Formula; Space group; Case; Theory; DOS within ~0.4 eV of EF [states/eV per atom]
Re₄Al₁₁; P1̄, No. 2; germanium-on-aluminum substitution (Ge_Al) (site 2 of 6), doped with 4.55% germanium; BEEF-vdW; 0.203